Calculated properties

* amorphous In-Ga-Zn oxide (In:Ga:Zn = 1:3:2), Ga atom (bonded to 4 O at 1.80 to 1.91 Å), defect-free, quenched sample 8: r2SCAN with semicore states (remark: such values missed their lab check; a learned potential made the glass) ⁷¹Ga quadrupolar coupling constant C_Q 23.4 MHz
* amorphous indium gallium oxide with an atomic In:Ga ratio of 1:2, Ga atom (bonded to 5 O at 1.86 to 2.06 Å) (the higher in coupling of 2 such), defect-free, melt-quenched sample 8: r2SCAN with semicore states (remark: such values missed their lab check; a learned potential made the glass) ⁷¹Ga quadrupolar coupling constant C_Q -10.5 MHz
* amorphous InGaZnO_x (In/Ga/Zn molar ratio 2/3/1), Ga atom (bonded to 5 O; 3.90 Å from the defect) at interstitial H (charge +1; as a hydroxyl; nearest metals Ga at 2.5 Å, In at 2.6 Å, Ga at 2.7 Å, In at 2.9 Å and Ga at 2.9 Å): HSE06 on r2SCAN geometries (remark: such values missed their lab check; a learned potential made the glass) ⁷¹Ga quadrupolar coupling constant C_Q -10.3 MHz
* amorphous Ga-Zn oxide (Ga:Zn = 5:1), Ga atom (bonded to 4 O; 3.65 Å from the defect) at an O vacancy (charge 0; the missing O was bonded to 2 Ga and 1 Zn; nearest metals Zn at 1.6 Å, Ga at 1.7 Å, Ga at 1.7 Å, Ga at 3.2 Å and Ga at 3.7 Å): HSE06 on r2SCAN geometries (remark: such values missed their lab check; a learned potential made the glass) ⁷¹Ga quadrupolar coupling constant C_Q 15.3 MHz
* amorphous InGaZnO_x (In/Ga/Zn molar ratio 3/1/2), Ga atom (bonded to 4 O; 3.60 Å from the defect) at an O vacancy (charge 0; the missing O was bonded to 2 In, 1 Ga and 1 Zn; nearest metals In at 1.7 Å, Ga at 1.8 Å, In at 2.7 Å, Zn at 2.7 Å and Ga at 3.6 Å): LAK on r2SCAN geometries (remark: such values missed their lab check; a learned potential made the glass) ⁷¹Ga quadrupolar coupling constant C_Q 21.1 MHz
* amorphous InGaZnO_x (In/Ga/Zn molar ratio 1/4/1), Ga atom (bonded to 4 O; to 5 O without the defect; 2.27 Å from the defect) at an O vacancy (charge 0; the missing O was bonded to 3 Ga; nearest metals Ga at 2.2 Å, Ga at 2.3 Å, Ga at 2.3 Å, Zn at 2.8 Å and Ga at 3.1 Å): HSE06 on r2SCAN geometries (remark: such values missed their lab check; a learned potential made the glass; includes a lasting rearrangement of the glass) ⁷¹Ga quadrupolar coupling constant C_Q 14.9 MHz
* amorphous indium gallium oxide with an atomic In:Ga ratio of 1:5, Ga atom (bonded to 5 O; 3.34 Å from the defect) at an O vacancy holding two H (charge +2; as one H on metal and a hydroxyl; the missing O was bonded to 3 Ga; nearest metals Ga at 1.8 Å, Ga at 2.1 Å, Ga at 2.1 Å, Ga at 3.1 Å and Ga at 3.6 Å): HSE06 on r2SCAN geometries (remark: such values missed their lab check; a learned potential made the glass) ⁷¹Ga quadrupolar coupling constant C_Q 24.9 MHz
* amorphous gallium zinc oxide with an atomic Ga:Zn ratio of 1:1, Ga atom (bonded to 4 O and 1 H; to 5 O without the defect; 2.06 Å from the defect) at an O vacancy holding one H (charge +1; as H on metal; the missing O was bonded to 1 Ga and 3 Zn; nearest metals Zn at 1.7 Å, Zn at 2.0 Å, Ga at 2.1 Å, Zn at 2.9 Å and Ga at 3.4 Å): LAK on r2SCAN geometries (remark: such values missed their lab check; a learned potential made the glass) ⁷¹Ga quadrupolar coupling constant C_Q 28.6 MHz